Computed values

When PaPtK2O6 in Fm-3m is calculated with r2SCAN meta-GGA, the interband part of Im ε(ω) at a photon energy of 3 eV is 0.47 and the interband part of Im ε(ω) at a photon energy of 5 eV is 6.2. We ran r2SCAN meta-GGA on CuIrTa in Imm2 (remark: metallic, and in good metals electrons carry most of the heat) and found that its K/μ is 2.64, its longitudinal wave speed c_L is 4.80 km s⁻¹, its transverse sound velocity is 2.41 km s⁻¹, its mean sound velocity v_m is 2.70 km s⁻¹, its Debye temperature θ_D is 330 K and its amorphous limit of the lattice thermal conductivity is 0.90 W m⁻¹ K⁻¹. We ran r2SCAN meta-GGA on PaLi3Se4 in P2/c and found that its electron DOS effective mass is 17 m0, its conduction band effective density of states N_c at 300 K is 1.7e+21 cm⁻³, its gap to the next-higher conduction band is 0.00 eV, its valence-band hole effective mass is 1.1 m0, its m_dh* is 3.1 m0 and its N_v at 300 K is 1.4e+20 cm⁻³. We ran r²SCAN shifted to the HSE06 gap on SrMg2CrN4 in Pmn21 and found that its index of refraction along a at a wavelength of 589 nm is 2.62, its n_b(589 nm) is 2.60 and its refractive index at 589 nm for light polarized along c is 2.60. We ran r2SCAN meta-GGA on InPt4Sr2As3 in P-4m2 and found that its ρλ figure of merit along the worst transport axis is 25.2 ×10⁻¹⁶ Ω m². We ran r2SCAN meta-GGA on TiCoSn in Pnma and found that its average Bader volume per Ti atom is 11.5 Å3, its average Bader volume per Co atom is 15.0 Å3 and its average Bader volume per Sn atom is 23.3 Å3. We ran r2SCAN meta-GGA on Ru3Pt in P-6m2 and found that its atomic volume is 14.0 Å³ per atom. When VS2 in R3m is calculated with r²SCAN+rVV10, the electron effective mass in the ab plane is 1.2 m0.